formula & symmetry & system & theory & density of states within about 0.4 eV of the Fermi level [states/eV per atom] \\
\hline
Sc$_2$Co$_3$Si & P6$_3$/mmc, #194 & indium at the silicon position, 1/6 substitution & LDA & 1.029 \\